| Compound | System | Theory | Number of H-bonds accepted from outer-shell waters |
|---|---|---|---|
| aqueous [WO2(C2H4NO2)(OH)(H2O)] | octahedral, singlet, ligand bound by 1 O on N and 1 carbonyl O, protonated at amide N; ligand, in any protonation state: acetohydroxamate | B3LYP-D4/C-PCM with 12 explicit outer waters | 5 |
| [WO$_2$(C$_6$H$_5$O$_3$)(OH)(H$_2$O)] dissolved in water | octahedral, singlet, ligand bound by 1 carbonyl O and 1 phenolic O; ligand, in any protonation state: maltolate | B3LYP-D4/C-PCM with 12 explicit outer waters | 5 |
| [MoO$_2$(C$_4$H$_5$O$_6$)(OH)(H$_2$O)] dissolved in water | octahedral, singlet, ligand bound by 1 alcohol OH and 1 carboxyl O, protonated at alcohol O, carboxyl O and coordinated alcohol O; ligand, in any protonation state: L-tartrate | B3LYP-D4/C-PCM with 12 explicit outer waters | 5 |
| [MoO$_2$(C$_4$H$_4$O$_6$)(OH)(H$_2$O)]- (solvent: water) | octahedral, singlet, ligand bound by 1 alcohol O and 1 carboxyl O, protonated at alcohol O and carboxyl O; ligand, in any protonation state: L-tartrate | B3LYP-D4/C-PCM with 12 explicit outer waters | 8 |